Q: What does DFT-PBEsol give for MnAsPO6 (P312) (remark: doubtful)?
A: The harmonic mean of the directional hole effective masses is 1.258 m₀.

Q: What does DFT-PBEsol give for Sc2TaNbO8 (P2) (remark: doubtful)?
A: The harmonic mean of the directional hole effective masses is 2.748 m₀.

Task: estimate the DFT-r2SCAN result for Mg2CdZnS3O (Pm).
Answer: harmonic mean of the directional hole effective masses 0.707 m₀

Task: estimate the DFT-PBEsol result for Y2Sc4InGaN8 (Pm).
Answer: harmonic mean of the directional hole effective masses 0.563 m₀ and YSc2InN4–YSc2GaN4 mixing energy (R3m endmembers as reference) 9.037 meV/atom